[DFT-r2SCAN] polar orthorhombic (Pca21) HfO2 with Gd on 6.25% of the cation sites and compensating vacancies on 1.56% of the O sites, (001) layer under equibiaxial strain of +2%, one Hf30Gd2O63 special quasi-random cell, domain-wall-free switching through Pbcm with oxygen displaced across the cation layers (remark: the same calculation in r2SCAN+rVV10 missed its lab check; real films switch at far lower fields): intrinsic coercive field from the path's steepest slope (forward) = 18.4 MV/cm, intrinsic coercive field from the path's steepest slope (backward) = 18.2 MV/cm
[r2SCAN+rVV10] Hf0.5Zr0.5O2:Sn (Pca2₁, Sn on 6.25% of cation sites), (111) epitaxial film, biaxial strain of 0%, alloy modelled by one Hf15Zr15Sn2O64 SQS, spatially uniform switching where the spacer layers turn polar and the polar layers turn into spacers (remark: this method missed its lab check; another path to the same state is lower; real films switch at far lower fields): intrinsic coercive field from the path's steepest slope (forward) = 13.0 MV/cm, intrinsic coercive field from the path's steepest slope (backward) = 12.7 MV/cm
[DFT-PBEsol] polar Pca21 HfO2 containing 6.25 Sr atoms per 100 cation sites and 3.12 compensating vacancies per 100 O sites (dopants successively filling adjacent cation sheets normal to [001]), uniform P → −P switching, O through the cation planes via Pbcm, unstressed Hf30Sr2O62 cell (remark: the same calculation in r2SCAN+rVV10 missed its lab check; real films switch at far lower fields): intrinsic coercive field from the path's steepest slope (forward) = 21.1 MV/cm, intrinsic coercive field from the path's steepest slope (backward) = 20.1 MV/cm
[r2SCAN+rVV10] polar orthorhombic (Pca21) ZrO2 with Nd on 6.25% of the cation sites and compensating vacancies on 1.56% of the O sites, (111) layer under equibiaxial strain of +2%, one Zr30Nd2O63 special quasi-random cell, domain-wall-free switching through Pbcm with oxygen displaced across the cation layers (remark: this method missed its lab check; real films switch at far lower fields): intrinsic coercive field from the path's steepest slope (forward) = 16.4 MV/cm, intrinsic coercive field from the path's steepest slope (backward) = 14.8 MV/cm
[DFT-PBEsol] polar orthorhombic (Pca21) HfO2 with Sc on 6.25% of the cation sites and compensating vacancies on 1.56% of the O sites, (111) layer under equibiaxial strain of -1%, one Hf30Sc2O63 special quasi-random cell, domain-wall-free switching through Pbcm with oxygen displaced across the cation layers (remark: the same calculation in r2SCAN+rVV10 missed its lab check; real films switch at far lower fields): intrinsic coercive field from the path's steepest slope (forward) = 18.9 MV/cm, intrinsic coercive field from the path's steepest slope (backward) = 19.4 MV/cm
[r2SCAN+rVV10] ZrO2 in the polar orthorhombic Pca2_1 structure with Y replacing 3.12% and Gd replacing 3.12% of the cations, charge-balanced by vacancies on 1.56% of the O sites, mechanically free, single SQS configuration Zr30YGdO63, uniform polarization flip, spacer layers turn polar and polar layers turn into spacers (remark: this method missed its lab check; real films switch at far lower fields): intrinsic coercive field from the path's steepest slope (forward) = 7.6 MV/cm, intrinsic coercive field from the path's steepest slope (backward) = 5.5 MV/cm
[DFT-PBEsol] wurtzite AlN co-doped with Mg (12.5% of cation sites) and W (4.17% of cation sites), 0 GPa, one Al40Mg6W2N48 quasirandom supercell, spatially uniform +P to −P switching through P6_3/mmc (remark: the same calculation in r2SCAN+rVV10 missed its lab check; real films switch at far lower fields): intrinsic coercive field from the path's steepest slope (forward) = 16.7 MV/cm, intrinsic coercive field from the path's steepest slope (backward) = 17.3 MV/cm
[DFT-PBEsol] polar orthorhombic (Pca21) HfO2 with Ca on 6.25% of the cation sites and compensating vacancies on 3.12% of the O sites, (001) film at +2% biaxial strain, one quasi-random Hf30Ca2O62 cell, uniform polarization reversal with oxygen crossing the cation planes, through Pbcm (remark: the same calculation in r2SCAN+rVV10 missed its lab check; real films switch at far lower fields): intrinsic coercive field from the path's steepest slope (forward) = 18.2 MV/cm, intrinsic coercive field from the path's steepest slope (backward) = 18.2 MV/cm